The (010) surface of In2GaP2As (Cm) (4.1 Å film) was studied in SCAN+rVV10, where its electron affinity equals 3.57 eV.
the (110) Pb6S5Te surface (P2/m) (film thickness 3.7 Å) was studied in DFT-LDA, where its electron affinity equals 4.13 eV.
Within r2SCAN meta-GGA, the (010) Pb4SSe3 surface (C2/m) (film thickness 6.4 Å) is found to have an electron affinity of 4.29 eV.
Within DFT (PBEsol), substitutional tellurium on the selenium site (Te(Se)) in a sheet of Mg2SeI2 (on 1 of 7 sublattice sites) is found to have an electron affinity of 3.59 eV.
the (100) Cd5Se4Te surface (I-4) (film thickness 9.7 Å) was studied in HSE06 hybrid DFT, where its electron affinity equals 4.25 eV.
the (010) Ga2SSe2 surface (Cm) (film thickness 7.5 Å) was studied in DFT-LDA, where its electron affinity equals 3.89 eV.
Within DFT (PBEsol), the (010) In2F3 surface (C2/m) (film thickness 8.6 Å) is found to have an electron affinity of 3.83 eV.
Within r2SCAN meta-GGA, the (110) ThTlTe2Br surface (P21/m) (film thickness 8.0 Å) is found to have an electron affinity of 4.01 eV.
Within r2SCAN meta-GGA, the (010) InGa3P2As2 surface (Cm) (film thickness 4.0 Å) is found to have an electron affinity of 3.58 eV.
Within HSE06 hybrid DFT, the (010) Zr2NiS4 surface (Cm) (film thickness 7.3 Å) is found to have an electron affinity of 3.92 eV.
Substitutional antimony on the selenium site (Sb(Se)) in a sheet of Sn2S3Se (on 1 of 6 sublattice sites) was studied in DFT (PBEsol) (remark: doubtful), where its electron affinity equals 5.85 eV.
the (10-10) NaSrBi surface (P-62m) (film thickness 21.6 Å) was studied in r2SCAN meta-GGA, where its electron affinity equals 2.41 eV.